MACE-MPA-0 (machine-learned potential) run on tetragonal CaNi₄Sb₂ (space group P4₂/mnm, No. 136), neutral calcium vacancy defect (v_Ca), 28-site supercell, all Δμ = 0 relative to the elemental phases finished: energy of formation = 1.83 eV
SevenNet-l3i5+D3(BJ) (machine-learned potential) run on Hg2Ge2P3As (space group C2) finished: incompressibility = 72 GPa
GGA-PBEsol run on Ag3Br2Cl2 (space group P-1) finished: lowest optical phonon frequency at Γ (imaginary shown as negative) = 35.34 cm-1
GGA-PBEsol run on orthorhombic VWAsP (space group Pmn2₁, No. 31) finished: D(E) averaged from about 0.2 eV below to about 0.2 eV above E_F = 0.606 states/eV per atom, Voigt–Reuss–Hill shear modulus = 110.8 GPa, Young's modulus (Voigt–Reuss–Hill average) = 278.6 GPa, ν_VRH = 0.258, longitudinal wave speed c_L in a polycrystal = 5.904 km/s, transverse sound velocity v_t of the polycrystalline aggregate = 3.374 km/s
r²SCAN run on Cd3ZnSTe3 (space group R3m), (11-20) surface, 4.4 Å film finished: surface energy γ = 0.23 J m-2
SevenNet-0 (machine-learned potential) run on Hf2MoFe3 (space group R-3m), neutral Fe-on-Hf antisite, 24-atom cell, from the pure elements (remark: not the ground state) finished: energy of formation = 1.63 eV
r²SCAN run on rhombohedral La₂ZnCrO₆ (space group R-3, No. 148) finished: largest local magnetic moment (spin contribution) = 1.828 μB
HSE03 run on hexagonal Sc₅Si₃ (space group P6₃/mcm, No. 193) finished: D(E) averaged from about 0.4 eV below to about 0.4 eV above E_F = 0.501 states/eV per atom
HSEsol run on tetragonal Sc₄ZrAg (space group P4/mmm, No. 123), (110) slab, 9.0 Å thin film finished: calculated VBM–CBM gap = 0.00 eV
r2SCANh run on YSc3In2N6 (space group P-3m1), neutral N vacancy (next to 3 In and 3 Y), 36-atom cell (remark: doubtful) finished: total spin moment per cell = 0.999 μB
PET-OMat-S (machine-learned potential) run on trigonal In₆Al₂As₇Sb (space group P3m1, No. 156) finished: Voigt–Reuss–Hill shear modulus = 24.68 GPa, Young's modulus (Voigt–Reuss–Hill average) = 63.35 GPa, elastic stiffness constant C11 = 81.60 GPa, elastic stiffness constant C12 = 34.82 GPa, elastic stiffness constant C13 = 26.75 GPa, elastic stiffness constant C33 = 98.89 GPa
HSE06 run on rhombohedral Pb₃CdSe₃Te (space group R3m, No. 160), neutral antisite lead on the tellurium sublattice (Pb_Te), 32-atom host supercell finished: calculated HOMO-LUMO gap = 0.145 eV, total spin moment per cell = 2 μB, largest local magnetic moment (spin contribution) = 0.409 μB
HSE06 run on hexagonal Zr₂GaN (space group P6₃/mmc, No. 194) finished: D(E) averaged from about 0.4 eV below to about 0.4 eV above E_F = 0.295 states/eV per atom
r²SCAN run on cubic RuPdZnGa (space group F-43m, No. 216), (110) slab, 8.5 Å thin film finished: D(E) averaged from about 0.2 eV below to about 0.2 eV above E_F = 0.520 states/eV per atom
SevenNet-0 (machine-learned potential) run on monoclinic CuNbO₃ (space group P2₁/c, No. 14) finished: Voigt–Reuss–Hill shear modulus = 39.25 GPa, Young's modulus (Voigt–Reuss–Hill average) = 108.7 GPa, ν_VRH = 0.385, longitudinal wave speed c_L in a polycrystal = 5.961 km/s, transverse sound velocity v_t of the polycrystalline aggregate = 2.582 km/s, Θ_D (elastic) = 384.4 K
GGA-PBEsol run on G-phase MnAl₁₂, tungsten dopant on a manganese site (W_Mn), 1/4 substitution finished: D(E) averaged from about 0.4 eV below to about 0.4 eV above E_F = 0.310 states/eV per atom
r²SCAN run on tetragonal TaPt₄Zn₃ (space group P4/mmm, No. 123), gallium dopant on a zinc site (Ga_Zn) (site 2 of 2), dopant: Ga, 16.7% finished: doped-site bond distance d_avg, averaged over the 12 nearest neighbours = 2.739 Å, relative change in volume per atom = 0.477 %
r2SCAN+SOC run on hexagonal Sc₃Sb₂Te (space group P6₃/mmc, No. 194), neutral tellurium interstitial (Teᵢ), 48-site supercell, all Δμ = 0 relative to the elemental phases (remark: doubtful: it includes the strain energy of another functional's geometry) finished: energy of formation = 4.07 eV
r²SCAN run on tetragonal V₄Mo₄Cr (space group I4/mmm, No. 139), (110) slab, 19.2 Å thin film finished: surface energy γ = 2.76 J m-2
r²SCAN run on tetragonal PtPd₄Ni₄ (space group I4/mmm, No. 139), (110) slab, 11.3 Å thin film finished: D(E) averaged from about 0.2 eV below to about 0.2 eV above E_F = 1.040 states/eV per atom, spin polarization near the Fermi level = -74.00 %, largest local magnetic moment (spin contribution) = 0.989 μB
SevenNet-l3i5 (machine-learned potential) run on tetragonal NbRuCu (space group I4mm, No. 107), (110) slab, 9.1 Å thin film finished: surface energy γ = 1.93 J m-2
HISS run on hexagonal PdSn (space group P6₃/mmc, No. 194), (10-10) slab, 14.1 Å thin film finished: D(E) averaged from about 0.2 eV below to about 0.2 eV above E_F = 0.447 states/eV per atom
GGA-PBEsol run on tetragonal V₈Co (space group I4/mmm, No. 139) (remark: without LO-TO splitting) finished: ω_max(Γ) = 304 cm-1
GGA-PBEsol run on L10 CoNi finished: lattice parameter a = 2.422 Å, lattice parameter c = 3.536 Å, density = 9.421 g/cm^3, average nearest-neighbor distance = 2.422 Å, shortest nearest-neighbor distance = 2.422 Å